{"compound": "Al1 Ga1 P2", "space_group": "P3m1, no. 156", "method": "PBE", "theoretical density [g/cm³]": 3.157, "average nearest-neighbour interatomic distance [Å]": 2.381, "a [Å]": 3.884, "lattice parameter c [Å]": 6.389, "average distance from the P site to its 4 nearest neighbors [Å]": 2.384}
{"compound": "Se1 Sn4 Te7", "space_group": "P3m1, no. 156", "method": "rev-vdW-DF2", "theoretical density [g/cm³]": 6.490, "average nearest-neighbour interatomic distance [Å]": 3.041, "a [Å]": 4.138, "lattice parameter c [Å]": 24.96, "average distance from the Sn site to its 6 nearest neighbors [Å]": 3.068}
{"compound": "O6 Pb2 Sn1 Zr1", "space_group": "P4mm, no. 99", "method": "PBE", "theoretical density [g/cm³]": 8.198, "average nearest-neighbour interatomic distance [Å]": 2.162, "a [Å]": 4.170, "average distance from the Sn site to its first coordination shell [Å]": 2.006}
{"compound": "Al1 Bi1 O3", "space_group": "P4mm, no. 99", "measured": "Al1 Bi1 O3 (perovskite, R3c): density = 8.201 g/cm³ (from unit-cell volume)", "method": "PBEsol", "theoretical density [g/cm³]": 8.077, "average nearest-neighbour interatomic distance [Å]": 1.933, "a [Å]": 3.631, "lattice parameter c [Å]": 4.429, "average distance from the Al site to its 6 nearest neighbors [Å]": 1.991}
{"compound": "2H-WS2", "space_group": "P63/mmc, no. 194", "measured": "density = 7.732 g/cm³ (tungstenite, calculated from X-ray cell), a = 3.155, c = 12.35 Å (hexagonal)", "method": "rev-vdW-DF2", "theoretical density [g/cm³]": 7.601, "average nearest-neighbour interatomic distance [Å]": 2.418, "a [Å]": 3.173, "lattice parameter c [Å]": 12.43, "average distance from the S site to its 3 nearest neighbors [Å]": 2.418}
{"compound": "MoB2", "space_group": "P63/mmc", "measured": "MoB2 (hexagonal, P6/mmm): density = 7.8 g/cm³", "method": "PBEsol", "theoretical density [g/cm³]": 6.930, "average nearest-neighbour interatomic distance [Å]": 1.944, "a [Å]": 2.907, "lattice parameter c [Å]": 7.699, "average distance from the Mo site to its 8 nearest neighbors [Å]": 2.303}
{"compound": "Ba1 Ca1 Pd2 Si2", "space_group": "Pmm2, no. 25", "method": "PBEsol", "theoretical density [g/cm³]": 5.342, "average nearest-neighbour interatomic distance [Å]": 2.680, "a [Å]": 4.092, "b [Å]": 4.633, "lattice parameter c [Å]": 7.319, "average distance from the Pd site to its 3 nearest neighbors [Å]": 2.402}
{"compound": "Ag1 B1 O2", "space_group": "P21/c, no. 14", "method": "PBEsol", "theoretical density [g/cm³]": 5.526, "average nearest-neighbour interatomic distance [Å]": 1.592, "a [Å]": 6.421, "b [Å]": 4.465, "lattice parameter c [Å]": 6.324, "β (conventional cell) [degrees]": 92.46}